Computed values

At the r2SCAN with a full core hole level, an O atom (neighbours Zn at 1.94 Å (which has 4 O), Zn at 1.99 Å (4 O), Zn at 2.10 Å (5 O), In at 2.15 Å (6 O); 3.1 Å from the defect) at an O vacancy (charge +2; the missing O was bonded to 4 Zn; nearest metals Zn at 2.2 Å, Zn at 2.2 Å, Zn at 2.3 Å, Zn at 2.6 Å and In at 2.9 Å) in amorphous In-Zn-O with In:Zn = 1:5 (remark: such values missed their lab check; a learned potential made the glass) shows a ΔE_onset (O K-edge XAS, relative to the same atom without the defect) of -0.24 eV and an O K-edge XAS spectral centroid relative to that of the same atom in the absence of the defect of -0.02 eV.
According to r2SCAN with semicore states, an O atom (bonded to 1 In, 1 Ga and 2 Zn at 1.86 to 2.32 Å) in amorphous In-Ga-Zn oxide (In:Ga:Zn = 1:1:2) (defect-free, quenched sample 8) (remark: such values missed their lab check; a learned potential made the glass) has a ¹⁷O C_Q of 3.81 MHz.
At the HSE06-D3(BJ)//r2SCAN+rVV10 level, the etch step *SnBr + HBr(g) → *SnBr-Br + H (on 1 O) (HBr splitting its H-Br bond; once the site has reacted with 1 HBr) on bare (110)-oriented rutile SnO2 surface (A_cell = 1.29 nm²) (remark: not checked against measurements; a higher saddle may lie on the way; other bonds change too; sensitive to the slab's thickness; the product isn't quite the equation's; the saddle covers only a later part of the step; the saddle covers only part of the step) shows a ΔE‡_rev of 0.53 eV.
According to B3LYP-D4/C-PCM with no outer waters, [Ni(H2PO4)3(H2O)3]⁻ in aqueous solution (octahedral, triplet, ligand bound by 3 phosphoryl O, protonated at phosphoryl O ×6; ligand, in any protonation state: phosphate) has an O–H bond length for the most positively charged H of 0.972 angstrom, a zero-point vibrational energy of 505.7 kJ mol⁻¹ and a ligancy of Ni of 6.
According to r2SCAN on r2SCAN+rVV10 geometries, an isolated slab of 6 cation layers cleaved from bulk rutile SnO2 (P42/mnm) along the (110) plane (Zn-doped on Sn sites in a 2×1 cell, 1 Zn and 1 O vacancy per 43 Å² cell, bare, dopants in the outermost cation layer) (remark: the same calculation in r2SCAN+rVV10 missed its lab check) has a segregation energy relative to the film midplane, with E_seg < 0 meaning segregation is favourable of -1.888 eV per Zn.
According to RPBE//rev-vdW-DF2, H2* → 2 H* on PF3-precovered Ir(111) (2.9 PF3/nm²) (slab cell with a surface area of 1.03 nm²) (remark: a stray imaginary mode, so a lower structure may lie near; the saddle is mainly another motion than the bond's breaking; the clean surface's value is doubtful) has a coverage-induced shift of the transition-state energy from its clean-surface value, both relative to the gas phase of 0.05 eV.
According to optB88-vdW on rev-vdW-DF2 geometries, an ordered monolayer of the phosphonic acid C6H7O3P (R-PO(OH)2 → RPO3H* + H*, R = phenyl, H* on a surface anion) on clean monoclinic ZrO2(001) (3.73 molecules/nm², 1 per cell) (remark: this kind of calculation missed its lab check; such changes were mostly too negative; the surface may rebuild to a lower form; includes a rearrangement of the surface) has a change in work function after coating, taken as the vacuum-level step with band bending neglected of -1.47 eV.
At the LDA on r2SCAN+rVV10 geometries level, the 6-cation-layer unsupported (101) slab of polar Pmn2_1 HfO2 (3.4 × 5.1 × 3.8 Å indexing cell, 2 H2O adsorbed per 26 Å² cell on both top and bottom faces, faces labelled by as-cut polarization) (remark: not checked against measurements; the film left that phase as it relaxed, and what it became depends on the search) shows a slab energy in excess of the bulk crystal and free H2O at 0 K, divided by the total area of both surfaces of -0.686 J m-2 and a formation energy relative to monoclinic P21/c bulk and gas-phase H2O at 0 K of -85.5 meV per cation.
According to r2SCAN meta-GGA, a Ni dopant on a Ti site (NiTi) in anatase titanium dioxide (space group I4_1/amd, tetragonal) (charge 0, atom: O with 1 Ni at 1.87 Å and 2 Ti at 1.94 Å, 1.9 Å from the defect) (remark: metastable, as the same atoms form a lower defect) has a QTAIM atomic charge of O in the ground state of -1.03 e and a Bader charge difference Δq of O (defective minus pristine crystal) of 0.14 e.
At the r2SCAN molecular dynamics level, the recoil ejection of S from the surface of S/Cu(110) at a coverage of 16.7 atoms/nm² (outermost surface S, 4-fold coordinated to Cu, one run after a 5.734 eV kick straight out along the normal, lateral cell area 0.72 nm², 0 K) shows a sphere-integrated magnetic moment on the S after 9.11 fs of 0.00 Bohr magnetons, a sphere-integrated magnetic moment on the S after 19.53 fs of 0.00 Bohr magnetons, a sphere-integrated magnetic moment on the S after 32.38 fs of 0.60 Bohr magnetons, a sphere-integrated magnetic moment on the S after 45.71 fs of 0.74 Bohr magnetons, a sphere-integrated magnetic moment on the S after 66.15 fs of 0.88 Bohr magnetons and a sphere-integrated magnetic moment on the S after 91.38 fs of 0.96 Bohr magnetons.
According to r2SCAN molecular dynamics, the recoil ejection of Ni from the surface of bare NiSi(010), in the setting Pnma, whose b is the shortest axis (outward kick perpendicular to the surface on the Ni atom (3 Ni-Ni plus 4 Ni-Si surface bonds, 0.03 Å below the top atom), 1.13 nm² supercell at 0 K) (remark: not checked against measurements) has a min. recoil energy required for ejection of 7.44 eV and a recoil-threshold to frozen-atom-removal energy ratio of 1.25.
At the r2SCAN meta-GGA level, S on O's site in alpha-quartz GeO2 (space group P3121) (net spin 0 μB at charge +2 and 1 μB at charge +1, in a metastable form at charge +2) (remark: the same atoms are lower as another defect; other motions may carry the capture; the carrier changes its orbital on the way; one vibration describes it poorly; from an extrapolated curve; such barriers missed their lab check, and real ones can be far lower) shows a ΔE_b for e⁻ capture (Marcus), initial charge state +2 of 0.33 eV.
According to B3LYP-D4/C-PCM, the In-As acid-hydrolysis TS2 of the InAs cluster model In(OH)2(H2O)-AsH2 with H3O⁺ in water (2 further explicit waters, etchant at 1 mol/L, hydrolysis; at this point: In-As breaks) has an interatomic distance r(In-As) for the bond to the departing group of 3.564 angstrom and an imaginary-mode frequency ν_i (magnitude) of 46 cm-1.
According to r2SCAN+rVV10, the reaction Si(SiH3)4(g) → Si(SiH3)3* + SiH3* (dissociative adsorption; Si(SiH3)3 goes to the Ge adatom and SiH3 to the Ge rest atom) at an adatom and the nearest rest atom (bare Ge and bare Ge) on bare Ge(111)-(2×2) surface with adatoms (in-plane supercell area 1.66 nm²) has a ZPE contribution to the surface reaction barrier E_a, referenced to the adsorbed reactant of -0.01 eV, a ZPE correction to the transition state energy, referenced to the separated reactants of -0.01 eV, a ΔZPE_ads before reaction of 0.00 eV and a zero-point energy correction to the reaction energy from the separated reactants to the product of 0.02 eV.
At the ωB97M-V//ωB97X-D3(BJ) level, the gas-phase dissociation TiPh(OMe)3⁺ → TiPh(OMe)2⁺ (rearranged) + OCH3 (remark: not checked against measurements) shows a 0 K dissociation energy of 2.64 eV.
At the ωB97M-V//r2SCAN+rVV10 level, aniline adsorbed on hydroxylated α-Al2O3(0001), with 5.1 terminal OH and 5.1 bridging OH per nm² (coverage 0.73 per nm², reacted: C6H8N (with H from the surface, unbound)) (remark: not checked against measurements; other products may be lower) shows an energy of reactive adsorption from the gas phase, negative for exothermic adsorption of -1.73 eV.
According to r2SCAN+rVV10 on rescaled PBEsol geometries, the solute Ag on the (111) surface of Co (space group Fm-3m) (unreconstructed, with the B step (close-packed, with a triangular microfacet), on the vicinal (332) surface with terraces 11.3 Å wide, one Ag per 7.3 Å of step, with Ag in place of a top-layer Co atom at the step's foot) has a magnetic moment on the Ag atom of 0.0 Bohr magnetons.
At the r2SCAN on r2SCAN+rVV10 geometries level, a Si atom (in H2ISi; bonded to 2 H and I, and to O of the surface) of reacted SiH2I2 (split into H2ISi (on O) and I (on In)) on bare (111) slab of bixbyite-phase In2O3 (adsorbed at a surface density of 0.56 × 10¹⁴ per cm²) (remark: other products may be lower) shows an atoms-in-molecules (AIM) charge on Si in the ground state of 2.67 e, a Bader charge on core-ionised Si, counting the hole's positive charge of 1.86 e and an adsorbate Bader electron gain in the core-hole state (overstates charge transfer) of 0.34.
According to LAK on r2SCAN geometries, a metal with a share of the trapped electrons at interstitial H (charge -1; with two electrons trapped on metals) in amorphous indium gallium zinc oxide with an atomic ratio of In:Ga:Zn = 3:1:2 (remark: such values missed their lab check, which had only other elements; a learned potential made the glass; most sites may ionize in a larger cell; some sites aren't minima in HSE06; most sites include a lasting rearrangement of the glass; most sites are probably less stable than at charge +1) has a mean absolute ¹¹⁵In NQCC (C_Q) for 34 sites occupied by In of 275 MHz, a lowest absolute value of C_Q(¹¹⁵In) across 34 sites occupied by indium of 94 MHz, a ¹¹⁵In nuclear quadrupole coupling constant C_Q (absolute value, maximum over 34 indium sites) of 427 MHz, a 1σ scatter of absolute ¹¹⁵In C_Q values over 34 sites occupied by In of 81 MHz and a mean magnitude of the ¹¹⁵In quadrupolar coupling constant C_Q over the 16 sites coordinated by 4 O of 269 MHz.
At the r2SCAN meta-GGA level, SiGe:Cd (F-43m, [Cd] = 1.5×10²¹ cm⁻³, 6.25% of the Si sublattice) (ordered alloy, neutral dopants in a periodic supercell, undoped r2SCAN lattice parameters, without SOC) (remark: the same calculation in HSE06 missed its lab check) shows a plasma effective mass of holes (undoped host, rigid bands, same carrier density) of 0.390 m0 and an unscreened intraband plasma energy ħω_p of the dopant-free host with the Fermi level rigidly shifted to the same hole density of 3.22 eV.
According to optB88-vdW//rev-vdW-DF2, adsorbed Mo(CH2CHCH2)4 on Mo(110) with preadsorbed CO at 9.1 per nm² (slab cell with a surface area of 1.75 nm²) (remark: the same calculation in rev-vdW-DF2 missed its lab check on clean surfaces; includes a transfer of charge that depends on the cell, and is probably overstated; it binds differently on the clean surface) has a coverage-induced change in adsorption energy from the clean surface (positive if weaker) of 1.02 eV.
According to binary-encounter-Bethe (BEB) theory on G0W0 levels//ωB97X-D3(BJ), gaseous Si(OH)2(OMe)2 (name: dihydroxydimethoxysilane) (remark: not checked against measurements) has a 100 eV total electron ionisation (EI) cross-section of 15.8 Å², a 200 eV total electron ionisation (EI) cross-section of 13.2 Å², a 500 eV total electron ionisation (EI) cross-section of 8.02 Å² and a 1000 eV total electron ionisation (EI) cross-section of 4.93 Å².
According to HSE06 hybrid DFT, the As–vacancy complex (AsB–VB) in c-boron arsenide (lowest-energy configuration for each charge state) (remark: the spin is unsure; not checked against measurements) has an Ω_rel for q = +1 with E_F at the valence-band maximum of 14.2 Å³, an Ω_rel for q = +1 with E_F at the conduction-band minimum of 13.1 Å³, a lower bound over defect orientations of the formation energy change per unit tensile biaxial strain in the (001) plane, charge +1, Fermi level at VBM of -234 meV/%, a biaxial strain coefficient of the defect formation energy ((001) plane, tensile positive), highest value over all orientations, charge state +1, Fermi energy at the valence-band edge of -120 meV/%, a dE_f/dε for uniaxial stress ∥ [110] (ε > 0 in tension, q = +1, E_F = E_VBM, min. over orientations) of -127 meV/% and a max. dE_f/dε over orientations (uniaxial stress ∥ [110], tensile ε > 0, q = +1, E_F = E_VBM) of -55 meV/%.
According to ωB97M-V//ωB97X-D3(BJ), gaseous Al(OH)(Me-amd) (name: (N,N'-dimethylacetamidinato)(hydroxo)aluminium) (remark: not checked against measurements) has an adiabatic IE of 5.00 eV.
At the ωB97X-D3(BJ) level, the first-order saddle point along the gas-phase silylation pathway from MoO2I2 + SiH2Cl2 to MoO2(SiHCl2)I + HI (singlet PES) shows an absolute frequency of the imaginary mode of 253 cm-1, an additional inter-reactant Mo–H bond distance of 2.06 angstrom, a Mayer bond order for the additional inter-reactant Mo-H bond of 0.19 and a sum of Hirshfeld charges on the atoms of the first reactant of -0.03 e.
According to rev-vdW-DF2, the reaction CHNH* → CNH* + H* on Al/Cu-terminated η2-CuAl(001) (axes b < c < a) (remark: this method missed its lab check) has an activation energy (E_a) relative to the adsorbed reactant state of 1.65 eV.
At the PBEsol on HSE06 geometries level, Ca on Al's site next to interstitial H in wurtzite AlN (space group P63mc) (charge -1, spin 1/2, about Cs symmetry, nucleus: Al with 4 N at 1.88 to 1.90 Å, 4.02 Å from the atom with the most spin) (remark: this charge is never the stable one; the isotropic part lacks core polarization) shows an a_iso(²⁷Al) of 27.2 MHz and a ²⁷Al anisotropic hyperfine constant b (A∥ = a + 2b) of 2.23 MHz.
According to rev-vdW-DF2, an ordered monolayer of the alcohol C12H26O (R-OH → RO* + H*, R = dodecyl, H* on a surface anion) on unmodified RuO2 (110) surface (3.4 molecules/nm², 2 per cell) (remark: not checked against measurements; r2SCAN+rVV10's magnetism here may be an artefact; without spin, though the layer may be magnetic) has a reaction energy per molecule relative to the uncoated surface and gas-phase molecules (negative = favorable) of -2.58 eV and an areal reaction energy ΔE/A (uncoated surface and gas as reference, ΔE < 0 favorable) of -8.8 eV/nm².
At the r2SCAN meta-GGA level, an O vacancy holding two H (charge +2) in amorphous In-Zn-O with In:Zn = 5:1 (remark: not checked against measurements; a learned potential made the glass; without the cell's charged background, about 0.2 eV higher per unit of positive charge; with the core hole its sign may differ; some sites include a lasting rearrangement of the glass) shows an initial-state O 1s ⟨E_B(with defect) − E_B(without defect)⟩ over the same non-OH O atoms within 4 Å of the defect (average of 7 sites) of 0.16 eV, an O 1s core-level shift ΔE_B in the initial-state approximation, averaged over O within 4 Å of the defect excluding hydroxyl groups and referenced to those atoms without the defect (lowest value among 7 sites) of 0.07 eV and a maximum over 7 defect sites of the mean initial-state O 1s core-level binding-energy shift of non-hydroxyl O atoms within 4 Å of the defect, relative to the same atoms without the defect of 0.24 eV.
At the PBE0-D3(BJ)/SMD//B3LYP-D4 level, aqueous Si-C hydrolysis of low-k OSG (cluster model Si(OH)3-CH3) (4 additional explicit water molecules, pure water, direct pathway without an adduct) (remark: this method missed its lab check) shows a ΔG‡(25 °C, largest rise from reactants or any earlier minimum) of 196.3 kJ mol⁻¹ and a log10 k (Eyring, per bond, k in s⁻¹, 25 °C, pure water) of -21.6.
According to r2SCAN+rVV10//rev-vdW-DF2, the loss of one H atom from adsorbed CH3CH2NHCH3 to the Co/Si-terminated CoSi2(110) surface, leaving CH3CHNHCH3* and H* (remark: the same calculation in rev-vdW-DF2 missed its lab check) has an activation energy (E_a) relative to the adsorbed reactant state of 0.85 eV and a transition-state level on the energy profile, with the gas-phase reactant as zero of -0.51 eV.
According to r2SCAN+rVV10, a top Ga atom (originally bonded to 5 F) carrying 2 PMe3 on amorphous GaF3 (1.39 nm² cell) (remark: one site of one small amorphous model) has an atomic charge of Ga from Bader analysis of 1.62 e, a total Bader charge of the ligands of 0.97 e, a Ga atom outward displacement of 0.24 angstrom, a shortest Ga-surface bond distance, d_min of 1.83 angstrom and a residual coordination number of the Ga atom to the surface of 3.